Computed values

We ran r2SCAN with HSE06 band edges on H<sub>i</sub> in rhombohedral K<sub>2</sub>Zr(BO<sub>3</sub>)<sub>2</sub> in No. 166 (in the growth that favours it most) and found that its formation energy with Fermi level in mid gap is 1.70 eV.
We ran r2SCAN+rVV10 with HSE06 band edges on Eu on Bi's site in AcBi3S6 in P21/m (site 2e at 0.81 0.25 0.52, in the growth that favours it most) and found that its formation energy with Fermi level in mid gap is 0.34 eV.